Computed values

## ReMo2TiS8 (P3m1, trigonal), (0001) plane strained biaxially by +2%
PBE+D3(BJ) results
strain perpendicular to the (0001) plane: -0.601 %